Calculated properties

At the DD-PBE0 level, interstitial chlorine in amorphous indium gallium zinc oxide (In:Ga:Zn = 2:1:1) (remark: a learned potential made the glass; not checked against measurements; a lower hop is often missed; one hop doesn't show how mobile it is; the sites that gave a value needn't be typical) shows a spread (standard deviation) across sites of the lowest one-hop diffusion barrier of Cl, charge -1 of 0.51 eV.
According to DD-PBE0, amorphous indium tantalum oxide (In:Ta = 5:1 in atomic ratio) with interstitial hydrogen (remark: a learned potential made the glass; not checked against measurements) has a site-to-site standard deviation of the minimum single-hop proton migration barrier to another O, q = +1 of 0.25 eV.
At the DD-PBE0 level, F on O's site in amorphous In-Zn oxide (In:Zn = 1:5) (remark: a learned potential made the glass; not checked against measurements; a lower hop is often missed; one hop doesn't show how mobile it is; the sites that gave a value needn't be typical) shows a spread (standard deviation) across sites of the lowest one-hop diffusion barrier of F, charge +1 of 0.42 eV.
At the DFT-HSE06 level, interstitial hydrogen in amorphous indium tin zinc oxide (In:Sn:Zn = 1:1:1) (remark: a learned potential made the glass; not checked against measurements) shows a site-to-site standard deviation of the minimum single-hop proton migration barrier to another O, q = +1 of 0.27 eV.
At the HISS level, a single Cl-for-O substitution in an amorphous oxide with cation composition In:Ga:Zn = 2:2:1 (remark: a learned potential made the glass; not checked against measurements; a lower hop is often missed; one hop doesn't show how mobile it is; the sites that gave a value needn't be typical) shows a spread (standard deviation) across sites of the lowest one-hop diffusion barrier of Cl, charge +1 of 0.56 eV.
According to DD-PBE0, a single F-for-O substitution in an amorphous oxide with cation composition In:Ga:Zn = 5:1:3 (remark: a learned potential made the glass; not checked against measurements; a lower hop is often missed; one hop doesn't show how mobile it is) has a spread (standard deviation) across sites of the lowest one-hop diffusion barrier of F, charge +1 of 0.55 eV.
According to HISS, V_O defect in amorphous In-Ge oxide, In/Ge = 5/1 (remark: a learned potential made the glass; not checked against measurements) has a σ of the lowest one-hop vacancy barrier over sites, charge +2 of 0.39 eV.
At the DFT-r2SCAN level, interstitial chlorine in amorphous Ga₂O₃ (remark: a learned potential made the glass; not checked against measurements; a lower hop is often missed; one hop doesn't show how mobile it is) shows a spread (standard deviation) across sites of the lowest one-hop diffusion barrier of Cl, charge -1 of 0.57 eV.
At the DFT-r2SCAN level, interstitial H in amorphous In2O3 (in cells of 150 atoms) (remark: a learned potential made the glass; not checked against measurements) shows a site-to-site standard deviation of the minimum single-hop proton migration barrier to another O, q = +1 of 0.25 eV.
At the DFT-HSE06 level, amorphous indium lanthanum oxide (In:La = 5:1 in atomic ratio) with interstitial hydrogen (remark: a learned potential made the glass; not checked against measurements) shows a site-to-site standard deviation of the minimum single-hop proton migration barrier to another O, q = +1 of 0.31 eV and a σ of the lowest single-hop E_m over sites (H transfer from metal to metal, charge -1) of 0.19 eV.
According to HISS, interstitial O in amorphous In-Ga-Zn oxide (In:Ga:Zn = 1:1:4) (remark: a learned potential made the glass; not checked against measurements; it may sooner change its charge at some sites; a lower hop is often missed) has a standard deviation over sites of the lowest single-hop barrier (charge -2, the spare oxide ion moves on) of 0.29 eV.
According to HISS, a single Cl-for-O substitution in an amorphous oxide with cation composition In:Ga:Zn = 3:2:1 (remark: a learned potential made the glass; not checked against measurements; a lower hop is often missed; one hop doesn't show how mobile it is; the sites that gave a value needn't be typical) has a spread (standard deviation) across sites of the lowest one-hop diffusion barrier of Cl, charge +1 of 1.27 eV.
According to HSE06 (relaxed in HSE06), interstitial Cl in amorphous InGaZnO4 (cooled at 3 K/ps) (remark: a learned potential made the glass; not checked against measurements; a lower hop is often missed; one hop doesn't show how mobile it is) has a spread (standard deviation) across sites of the lowest one-hop diffusion barrier of Cl, charge -1 of 0.50 eV.
According to DFT-r2SCAN, amorphous indium zinc oxide (In:Zn = 2:1 in atomic ratio) with interstitial oxygen (remark: a learned potential made the glass; not checked against measurements; it may sooner change its charge at most sites; a lower hop is often missed) has a standard deviation over sites of the lowest single-hop barrier (charge -2, the spare oxide ion moves on) of 0.34 eV and a standard deviation over sites of the lowest single-hop barrier (charge 0, the O-O bond passes to another pair of O) of 0.26 eV.
At the DD-PBE0 level, interstitial hydrogen in amorphous indium gallium tin oxide (In:Ga:Sn = 1:1:1) (remark: a learned potential made the glass; not checked against measurements; in r2SCAN it would probably ionise first at some sites; a larger cell would probably lower r2SCAN's barrier at some sites) shows a σ over sites of the lowest single-hop barrier for metal-bonded H to hydroxyl, charge -1 of 0.40 eV.
According to DFT-r2SCAN, V_O defect in amorphous In-Ga-Mg oxide, In/Ga/Mg = 1/1/1 (remark: a learned potential made the glass; not checked against measurements) has a σ of the lowest one-hop vacancy barrier over sites, charge +2 of 0.33 eV.